Computed values

With DFT-HSE06, we obtain for the (001) surface of K2NaTlO3 (P21/c) (ending in 2 O over NaTl, from the bulk band edges) an electron affinity of 2.68 eV. Calculations on CuMnCrO₄(011) (Imma) (outermost layer Mn, subsurface Cu, from the bulk band edges) with DFT-r2SCAN yield an electron affinity of 2.30 eV. Calculations on Ir₄Ge₅(001) (P4̄c2) (outermost layer half a layer of IrGe₂, subsurface Ir, from the bulk band edges) with DFT-r2SCAN yield an electron affinity of 4.46 eV. With DFT-r2SCAN, we obtain for kesterite Cu₂BeSnSe₄(102) (outermost layer Se, subsurface Cu₂BeSnSe, from the bulk band edges) an electron affinity of 4.97 eV. With DFT-HSE06, we obtain for CuInGa₄Se₈(001) (P4̄2m) (outermost layer half a layer of Cu, subsurface 2 Se, from the bulk band edges) an electron affinity of 4.39 eV. With DFT-HSE06, we obtain for Mg₃ZnO₄(011̄8) (R3̄m) (outermost layer Mg₃ZnO₄, subsurface Mg₃ZnO₄, from the bulk band edges) an electron affinity of 0.81 eV. With DFT-r2SCAN, we obtain for Ge₇Si₉(104̄) (P1) (outermost layer Ge₄Si₄, subsurface Ge₃Si₅, from the bulk band edges) an electron affinity of 4.18 eV. With r2SCAN+rVV10, we obtain for ilmenite TiSnO₃(0001) (outermost layer Sn, subsurface 3 O, from the bulk band edges) an electron affinity of 3.41 eV. With DFT-HSE06, we obtain for PtSnSe(010) (Pca2₁) (outermost layer Se, subsurface Pt, from the bulk band edges) an electron affinity of 5.12 eV. Calculations on BaBiO₂Cl(010) (Cmcm) (outermost layer Cl, subsurface Ba, from the bulk band edges) with DFT-HSE06 yield an electron affinity of 2.18 eV. With DFT-HSE06, we obtain for Rb₂In₃(102) (I4/mmm) (outermost layer RbIn₂, subsurface Rb₂In₂, from the bulk band edges) an electron affinity of 1.59 eV. With DFT-HSE06, we obtain for the (110) surface of AgInTeS (I212121) (ending in S over AgIn, from the bulk band edges) an electron affinity of 4.74 eV. With DFT-HSE06, we obtain for Ba₄TiRu₃O₁₂(011̄2) (R3̄m) (outermost layer BaO, subsurface BaO₂, from the bulk band edges) an electron affinity of 2.24 eV. Calculations on a (001)-oriented surface of Ca₃TeO₆ (calcium orthotellurate) (P2₁/c) (outermost layer O, subsurface O and CaTe, from the bulk band edges) with DFT-HSE06 yield an electron affinity of 1.56 eV. With DFT-HSE06, we obtain for Cd₃O₂S(331̄) (Cc) (outermost layer Cd, subsurface CdO₂S, from the bulk band edges) an electron affinity of 5.27 eV. With DFT-HSE06, we obtain for AgPdRhO₄(110) (Imma) (outermost layer half a layer of Ag, subsurface 2 O, from the bulk band edges) an electron affinity of 4.56 eV. Calculations on BaGa₂Se₄(010) (Cccm) (outermost layer half a layer of Ba, subsurface Se, from the bulk band edges) with DFT-HSE06 yield an electron affinity of 1.68 eV. Calculations on the (101) surface of VMoO5 (P4/n) (ending in half a plane of O over O, half a plane of O and Mo, from the bulk band edges) with r2SCAN+rVV10 yield an electron affinity of 5.59 eV. Calculations on the (100) surface of SnWO4 (P213) (ending in O over O, from the bulk band edges) with DFT-r2SCAN yield an electron affinity of 3.46 eV. With DFT-HSE06, we obtain for Zn₂OS(001) (I4̄2d) (outermost layer half a layer of Zn, subsurface OS, from the bulk band edges) an electron affinity of 3.60 eV. Calculations on Cd₃TeS₂(132) (Fdd2) (outermost layer Cd₃TeS₂, subsurface Cd₃TeS₂, from the bulk band edges) with DFT-HSE06 yield an electron affinity of 4.44 eV. Calculations on C₁₂H₈Ca₂O₆(011) (P2₁/c) (outermost layer HO (out of CHO), subsurface H (out of CH), Ca, O, HO, H and O, from the bulk band edges) with r2SCAN+rVV10 yield an electron affinity of 3.05 eV. With DFT-HSE06, we obtain for Sr₂PdIrO₆(311̄) (C2/m) (outermost layer O, subsurface O, O and Sr₂PdIr, from the bulk band edges) an electron affinity of 4.49 eV. Calculations on YCu₇O₁₂(110) (Im3̄) (outermost layer half a layer of O, subsurface O, from the bulk band edges) with DFT-r2SCAN yield an electron affinity of 5.77 eV. With DFT-HSE06, we obtain for the (100) surface of Mg2Ti3O8 (C2/m) (ending in Mg over 4 O, from the bulk band edges) an electron affinity of 2.57 eV. Calculations on the (01-1) surface of Cs2Ni(NO3)4 (P-1) (ending in O over O and 2 Cs, from the bulk band edges) with r2SCAN+U yield an electron affinity of 2.48 eV. Calculations on alpha-ferrous sulfate(001) (outermost layer half a layer of Fe, subsurface O, from the bulk band edges) with r2SCAN+U yield an electron affinity of 2.07 eV. Calculations on low-temperature monoclinic barium bismuthate(001) (P2₁/c) (outermost layer O, subsurface 2 Ba, from the bulk band edges) with DFT-HSE06 yield an electron affinity of 2.26 eV. With DFT-r2SCAN, we obtain for Nd₃TaO₇(110) (C222₁) (outermost layer O, subsurface O and 2 O, from the bulk band edges) (remark: 4f levels left out) an electron affinity of 2.73 eV. With DFT-HSE06, we obtain for TlFe₂S₂(150) (Cmcm) (outermost layer S, subsurface TlFe₂, from the bulk band edges) an electron affinity of 3.17 eV. Calculations on the (102) surface of Ru2Ge3 (P-4c2) (ending in half a plane of Ge over Ge and Ge, from the bulk band edges) with DFT-r2SCAN yield an electron affinity of 3.92 eV. Calculations on NaInS₂(101̄1) (R3̄m) (outermost layer half a layer of Na, subsurface S, from the bulk band edges) with DFT-r2SCAN yield an electron affinity of 3.09 eV.